BiBS3 [R-3] by r2SCAN+rVV10 => heat of formation -0.36 eV per atom
IrNb3Mo2Te8 [P1, no. 1] by r2SCAN+rVV10 => heat of formation -0.39 eV per atom
LiPt2Al [P4/mmm, no. 123] by r²SCAN => heat of formation -0.96 eV per atom
AgMgPO4·H2O [Pc, no. 7] by HSE => heat of formation -1.81 eV per atom
Sc2MoSi2 [P4/mbm, no. 127] by GGA-PBEsol => heat of formation -0.72 eV per atom
CsHf2Ti4GaSi9Te2 [Imm2, no. 44] by r2SCAN+rVV10 => heat of formation -0.67 eV per atom
Sr3Zr2O6 [Cmc21, no. 36] by r²SCAN => heat of formation -3.16 eV per atom
Sr4Sb6O19 [I23, no. 197] by r²SCAN => heat of formation -2.15 eV per atom
Ni4Zn2AlGe [I4/mmm, no. 139] by r²SCAN => heat of formation -0.33 eV per atom
Ta3Co2Au3 [P4/mmm, no. 123] by r²SCAN => heat of formation -0.12 eV per atom
AgPb3SiSe4Br3 [P63, no. 173] by HSE => heat of formation -0.69 eV per atom
ZrSb3 [P21/m, no. 11] by r2SCAN+D3 => heat of formation -0.46 eV per atom
Ca3MgGa6O12(O2) [Cm, no. 8] by HSE => heat of formation -2.21 eV per atom
NiRu3Os6Cu6Zn2H2 [P3m1, no. 156] by r²SCAN => heat of formation 0.04 eV per atom
W6Mo3Se26S16 [P3, no. 143] by HSE06+D3 => heat of formation -0.41 eV per atom
InMo3Te3 [P63/m, no. 176] by r²SCAN => heat of formation -0.30 eV per atom